Calculated properties

the reaction TiI4* + Si* → TiI3* + SiI* on Si/Ti-terminated C54-TiSi2(131) (axes a < b < c) by RPBE//rev-vdW-DF2 (remark: a lower path, on which other bonds change too, may exist) → activation energy relative to the separately adsorbed reactants 1.34 eV
SiH2Cl2(ads) → SiH2Cl(ads) + Cl(ads) over Si-precovered (14.4 per nm²) Ru/Si-terminated RuSi(110) of the CsCl type, periodic surface cell of 0.97 square nanometres by harmonic transition-state theory on rev-vdW-DF2 (remark: this method missed its lab check on clean surfaces' barriers) → log10 of the rate constant of the forward reaction in s⁻¹ at 200 °C 2.3, log10 of the rate constant of the forward reaction in s⁻¹ at 300 °C 4.0, log10 of the rate constant of the forward reaction in s⁻¹ at 400 °C 5.2, common logarithm of the reaction probability per molecule striking the surface from the gas at 300 °C -8.8
anatase TiO2 co-doped with 1 Er on Ti and 1 F on O sites per 16 formula units, stress-free Pm cell, most stable ordering found, in the frame of the ideal anatase cell with a ≤ b by DFT-PBEsol (remark: not checked against measurements) → lattice parameter a 3.776 Å, b 3.796 Å, unit-cell dimension c 9.757 Å, Vf.u. 34.96 Å3, maximum absolute deviation of the lattice angles α, β, γ from 90° 0.1 deg
H-covered Ge(110) with one adatom bound to each topmost Ge, etch step (*Ge)(*GeH)GeF2 + H2O(g) → (*GeH)GeF2(OH) + *GeH (H2O breaking the Ge-Ge back bond; once the site has reacted with 1 HF), lateral cell size: 1.36 nm² by HSE06-D3(BJ)//r2SCAN+rVV10 with a ωB97M-V cluster correction (remark: not checked against measurements) → energy change on adsorption of the intact reactant (negative if bound) -0.19 eV, energy of the product state with respect to the non-interacting reactants -0.29 eV
zircon-type HfSiO4, substitutional Ni impurity at the Hf site, minimum-energy configuration at every charge state by DD-r2SCAN (remark: not checked against measurements) → (0/−) defect level above the top of the valence band 1.72 eV, pressure derivative of the (0/-1) level position above the valence-band maximum -31 meV/GPa, pressure coefficient of EC − ε(0/-1) 55 meV/GPa
bare cubic TaN(100), distorted, Cl atom (bonded to Ta) of intact adsorbed TaCl5, coverage 0.65 per nm² by PBEsol ΔSCF on r2SCAN+rVV10 geometries (remark: not checked against measurements; the thin slab distorts; the surface is metastable, as it has a lower form; the slab is probably too thin, so it may be 0.4 eV off; a charge-transfer final state, so the main line may lie higher) → ΔEB(Cl 2p3/2) + Φ(adsorbate-free surface), relative to the average over 5 Cl bonded to Ta in gaseous TaCl5 -4.65 eV
gas-phase abstraction Mo(PhEt)2 + CH3 → Mo(cyclo[C(CH2CH2)CHCHCHCHCH])(PhEt) + CH4, PhEt: ethylbenzene by PBE0-D3(BJ)//ωB97X-D3(BJ) (remark: the same calculation in ωB97M-V missed its lab check on activation energies) → Δ‡H at 298 K (doublet PES, referenced to separated reactants) 38.5 kJ/mol
gas-phase reaction Zr(NH2)2Cl2 + NH3 → Zr(NH2)3Cl + HCl by CCSD(T)//ωB97X-D3(BJ) (remark: the same calculation in ωB97M-V missed its lab check on transition metals' reaction enthalpies) → reaction enthalpy ΔHr (298 K) 92.8 kJ/mol
HfN (hafnium nitride) (Fm-3m, No. 225), free-standing 0.45 nm thick (100) film, number of atomic layers N = 2 by RPBE on rescaled r2SCAN geometries (remark: not checked against measurements) → per-atom excess energy E_exc vs. bulk (0 K) 0.422 eV/atom, effective surface energy γ_eff at 0 K (excess energy per nominal area) 1.30 J m⁻²
gaseous CuCl(vtms), name: chloro(vinyltrimethylsilane)copper by G0W0@ωB97X-D3(BJ)//ωB97X-D3(BJ) (remark: not checked against measurements) → binding energy of the occupied level numbered 7 from the HOMO, degenerate sets counted once 11.1 eV, binding energy of the occupied level numbered 8 from the HOMO, degenerate sets counted once 11.2 eV, binding energy of the occupied level numbered 9 from the HOMO, degenerate sets counted once 11.3 eV, binding energy of the occupied level numbered 10 from the HOMO, degenerate sets counted once 11.8 eV, binding energy of the occupied level numbered 11 from the HOMO, degenerate sets counted once 12.9 eV, binding energy of the occupied level numbered 12 from the HOMO, degenerate sets counted once 14.0 eV
Au interstitial in hydrogenated amorphous silicon nitride (a-SiN:H, 20 at.% H), ground-state site in each structural model, averaged over models by HSE06 on r2SCAN geometries (remark: not checked against measurements; the glass is a bond-switching model; the guest binds to a flaw of the glass in some cells) → (3+/+) defect level above the top of the valence band 0.59 eV, (+/−) defect level above the top of the valence band 2.71 eV
clean Mo(110), ordered monolayer of the phosphonic acid C6H2F5O3P (R-PO(OH)2 → RPO3H* + ½ H2, R = pentafluorophenyl) by r2SCAN+rVV10 on rev-vdW-DF2 geometries (remark: not checked against measurements; a small difference, which magnifies errors) → grafting energy per additional molecule between grafting densities of 2.86 and 3.58 nm⁻² (negative = favourable) -3.7 eV, grafting energy per additional molecule between grafting densities of 3.58 and 4.09 nm⁻² (negative = favourable) -4.7 eV
pseudomorphic Si0.5Ge0.5 on Si(001), Si atom (bonded to 2 Si at 2.35 to 2.41 Å and 1 Ge at 2.40 Å; 2.1 Å from the defect's centre; 6.2 Å into the Si0.5Ge0.5 from the interface) at a Ge vacancy (charge -1; spin moment 1 μB; 4.9 Å into the Si0.5Ge0.5 from the interface) in a stack by PBEsol ΔSCF on HSE06 geometries (remark: atoms' shifts narrowly missed their lab check; one small model of the interface; the mean of any spin-split line; the frozen core made Si's shifts 12% too large in test molecules) → Si 2p binding energy minus its average over interior sites of the Si0.5Ge0.5 without the defect -0.67 eV
Al,Y-codoped polar orthorhombic (Pca2_1) HfO2 with Al on 3.12% and Y on 3.12% of the cation sites and compensating vacancies on 1.56% of the O sites, σ = 0, Hf30AlYO63 SQS (one configuration), homogeneous P reversal through P4_2/nmc by r2SCAN+rVV10 (remark: not checked against measurements; the tetragonal structure is distorted) → ferroelectric switching barrier 59.0 meV per formula unit, end-point energy difference of the switching path (final minus initial) at fixed dopant arrangement 9.5 meV per formula unit, ½ΔP on switching, c-axis component 48.0 μC/cm²
amorphous In-Ga oxide (In:Ga = 2:1), O atom (neighbours In at 2.06 Å (which has 6 O), In at 2.11 Å (5 O), In at 2.13 Å (7 O)), defect-free, quenched sample 3, 1 eV broadening, energy scale calibrated to ZnO's measured peak by r2SCAN with a full core hole (remark: not checked against measurements; a learned potential made the glass) → oxygen K-edge photoabsorption cross section at peak 1 of 2 1.01 Mb, O K-edge absorption cross section at the 2nd of 2 peaks 0.85 Mb
thermal ALD of Ir on Ir(100) from Ir(CH2CHCHCH2)Cp, then O3, then H2, doses: 10 Pa for 2 s then 100 Pa for 10 s then 100 Pa for 10 s, with 5 s purges by a mean-field microkinetic model on rev-vdW-DF2 (worse than guessing on published processes) (remark: this model missed its lab check; the model has no sink for the precursor's carbon, so any that stays limits growth; etching; that may be false, as this functional puts deposition too far uphill; the outcome rests on a by-product's vapour pressure, which is very unsure; etching may be this functional's error) → net Ir atom uptake per ALD cycle at 400 °C -5.0 atoms/nm²